DFT results

Compound	Symmetry	Method	Result
InCdNaF6	P42nm	r2SCAN	distance to the next valence band 0.00 eV
ZrHoSb	I4/mmm	r2SCAN+rVV10	quadrupole coupling size (Sb) 27.0 MHz; highest NQR line (Sb) 8.09 MHz
As8Se3	R-3m	r2SCAN+rVV10	shear modulus 24.8 GPa; Young's modulus 61.7 GPa; Poisson ratio 0.25; density 5.57 g/cm³; hydrostatic bulk modulus 28.2 GPa; universal anisotropy index 3.9
MnH2Cl2	C2/m	r2SCAN+U+rVV10	net moment 1.00 μB per atom
Er12Re5C15	P-62m	r2SCAN	shear modulus 79.7 GPa; Young's modulus 202 GPa; Poisson ratio 0.27; density 10.6 g/cm³; hydrostatic bulk modulus 145 GPa; universal anisotropy index 0.66
Lu2CaO4	Fd-3m	r2SCAN	elastic constant (C11) 176 GPa; elastic constant (C12) 107 GPa; elastic constant (C44) 67.9 GPa
Ti2SnP	R3m	r2SCAN	plasma frequency 3.74 eV; rms Fermi velocity 3.76 ×10⁵ m/s; resistivity times mean free path 15.5 ×10⁻¹⁶ Ω m²; lowest plasma frequency 2.84 eV; highest plasma frequency 4.12 eV; resistivity times mean free path along best axis 12.6 ×10⁻¹⁶ Ω m²
Mn13Ho10C18	I-43m	r2SCAN	energy of formation -0.38 eV per atom